{"compound": "In₃GaAl₂Te₆", "space_group": "Cm", "method": "SevenNet-l3i5+D3(BJ) (machine-learned potential)", "incompressibility [GPa]": 22}
{"compound": "Ti2Nb2GaC3", "space_group": "P63/mmc", "method": "hybrid DFT (HSE06)", "incompressibility [GPa]": 211}
{"compound": "La₄AsPTe₂", "space_group": "Pmm2", "method": "HSE03", "incompressibility [GPa]": 64}
{"compound": "Rh₆NiAl₅", "space_group": "Cmmm", "method": "SevenNet-l3i5 (machine-learned potential)", "incompressibility [GPa]": 204}
{"compound": "Sc₂BiO₂", "space_group": "I4/mmm", "method": "DFT-PBEsol", "incompressibility [GPa]": 85}
{"compound": "V₄GeSiN₂", "space_group": "P6̄m2", "method": "PET-OMat-S (machine-learned potential)", "incompressibility [GPa]": 189}
{"compound": "Cu₃Pd₃Au₆In₄", "space_group": "Fmmm", "method": "PET-OMAD-S (machine-learned potential)", "incompressibility [GPa]": 140}
{"compound": "In₃AlSbP₂As", "space_group": "Ima2", "method": "PET-OMAD-S+D3(BJ) (machine-learned potential)", "incompressibility [GPa]": 63}